{"compound": "Y-Ni-In compound YNiIn2", "space_group": "Cmcm", "system": "(001)-oriented surface, slab thickness = 7.3 Å", "method": "HSE06", "remark": "doubtful: it includes the strain energy of another functional's geometry", "surface energy [J/m²]": 1.41}
{"compound": "indium gallium aluminum nitride InGa3Al3N7", "space_group": "R3m", "system": "V(Ga)^0 center (site 1 of 3), 42 atoms per supercell", "method": "r2SCAN", "calculated widest gap near the Fermi level [eV]": 1.089, "calculated gap between filled and empty levels [eV]": 0.074}